Simulation summary

We ran GGA-PBEsol on CaPbHf2O6 in P4mm (remark: doubtful) and found that its ΔH$_f$ is -3.02 eV atom⁻¹.
We ran PET-OMat-S (machine-learned potential) on hexagonal Pt$_6$GeSi$_2$ in P$\bar{6}$2m, no. 189 (remark: without LO-TO splitting) and found that its highest optical phonon frequency at Γ is 372 1/cm.
We ran GGA-PBEsol on monoclinic tantalum niobium carbide (Ta$_2$Nb$_4$C$_3$) in C2/m, no. 12 (C2/m atomic arrangement with 50% mixed pairs) and found that its DOS within ~0.2 eV of E$_F$ is 0.332 states/eV per atom.
We ran PBE+U on tetragonal tantalum vanadium oxide (TaVO$_5$) in I4mm, no. 107 and found that its calculated band-gap energy is 0.24 eV.
We ran DFT-LDA on rhombohedral ScSbSe$_2$Te in R3m, no. 160 and found that its cell volume per atom is 25.7 A^3/atom.
We ran GGA-PBEsol on monoclinic ordered Sn$_{0.25}$Si$_{0.75}$O$_2$ in C2/m, no. 12 and found that its average nearest-neighbor distance at the 6-coordinate Sn site is 2.017 Å.
When Ta2SiGe in Pmm2 (+0.5% uniaxial strain along [010]) is calculated with GGA-PBE, the cell volume per atom is 16.6 A^3/atom.
When orthorhombic TiSO$_5$ in Pnma, no. 62 ((001)-plane biaxial strain: +1.6%) is calculated with GGA-PBEsol (remark: doubtful), the CBM effective mass is 1.04 m₀.